Calculated properties

ωB97M-V/SMD//B3LYP-D4 with no outer waters predicts that the aqueous equilibrium [Ga(H2O)6]³⁺ + C10H8N2 ⇌ [Ga(C10H8N2)(H2O)4]³⁺ + 2 H2O (ligand, in any protonation state: 2,2′-bipyridine) (remark: this method missed its lab check; the method's mean absolute error on like measurements is 9.3 log units) has a log10 of the complex formation constant at 25 °C of 13.7 and a standard free energy of reaction (ΔG°_r, 25 °C) of -78.1 kJ/mol.
r2SCAN-D4/SMD//B3LYP-D4 with no outer waters gives [Au(NO3)(H2O)](aq) + NO3⁻(aq) ⇌ [Au(NO3)2]⁻(aq) + H2O (ligand, in any protonation state: nitrate) (remark: the same calculation in ωB97M-V/SMD missed its lab check; the method's mean absolute error on like measurements is 10.1 log units) a log10 of the complex formation constant at 25 °C of 2.8.
PBE0-D3(BJ)/SMD//B3LYP-D4 with no outer waters gives the formation of [PtI(H2O)3]⁺ from [Pt(H2O)4]²⁺ and I⁻ in water with loss of H2O (remark: the same calculation in ωB97M-V/SMD missed its lab check; the method's mean absolute error on like measurements is 10.0 log units) a log10 of the complex formation constant at 25 °C of 16.4.
r2SCAN-D4/SMD//B3LYP-D4 with no outer waters predicts that [Au(C2H8N2)(H2O)2]3+ + C2H8N2 = [Au(C2H8N2)2]3+ + 2 H2O (aqueous) (ligand, in any protonation state: ethylenediamine) (remark: the same calculation in ωB97M-V/SMD missed its lab check; the method's mean absolute error on like measurements is 10.1 log units) has a log10 of the complex formation constant at 25 °C of 38.1.
DLPNO-CCSD(T)/CBS//B3LYP-D4 plus ωB97M-V/SMD solvation with no outer waters gives [Au(C3H4N2)(OH)](aq) + C3H3N2⁻(aq) ⇌ [Au(C3H3N2)2]⁻(aq) + H2O (ligand, in any protonation state: pyrazole) (remark: the same calculation in ωB97M-V/SMD missed its lab check; the method's mean absolute error on like measurements is 9.5 log units) a log10 of the complex formation constant at 25 °C of 14.0.
r2SCAN-D4/SMD//B3LYP-D4 with no outer waters predicts that the uptake of C3H2O4²⁻ by [Ga(C3H2O4)2(H2O)2]⁻ in aqueous solution, yielding [Ga(C3H2O4)3]³⁻ + 2 H2O (ligand, in any protonation state: malonate) (remark: the same calculation in ωB97M-V/SMD missed its lab check; the method's mean absolute error on like measurements is 10.1 log units) has a log10 of the complex formation constant at 25 °C of 12.4.
PBE0-D3(BJ)/SMD//B3LYP-D4 with no outer waters gives the aqueous equilibrium [Ce(C2H5NO2)(OH)(H2O)5]³⁺ + C2H4NO2⁻ ⇌ [Ce(C2H5NO2)2(OH)2(H2O)4]²⁺ (ligand, in any protonation state: glycinate) (remark: the same calculation in ωB97M-V/SMD missed its lab check; the method's mean absolute error on like measurements is 10.0 log units) a log10 of the complex formation constant at 25 °C of 14.7.
LC-ωPBE-D3(BJ)/SMD//B3LYP-D4 with no outer waters predicts that C6H4O2²⁻ coordination to aqueous [Cr(C6H4O2)(H2O)4]⁺ forming [Cr(C6H4O2)2(H2O)2]⁻ with loss of 2 H2O (ligand, in any protonation state: catecholate) (remark: the same calculation in ωB97M-V/SMD missed its lab check; the method's mean absolute error on like measurements is 10.4 log units) has a log10 of the complex formation constant at 25 °C of 32.0.